Calculated properties

r2SCAN run on tetragonal Mg11Ba (I4_1/amd, #141) finished: elastic constant C11 = 72.2 GPa, elastic constant C12 = 15.3 GPa, elastic constant C13 = 12.6 GPa, elastic constant C33 = 76.3 GPa, elastic constant C44 = 28.6 GPa, elastic constant C66 = 22.7 GPa
r2SCAN run on monoclinic Pt2La3Ca2 (C2/m, #12) finished: elastic constant C44 = 23.6 GPa, elastic constant C55 = 14.9 GPa, elastic constant C66 = 20.1 GPa, elastic constant C15 = 5.8 GPa, elastic constant C25 = -0.5 GPa, elastic constant C35 = 5.3 GPa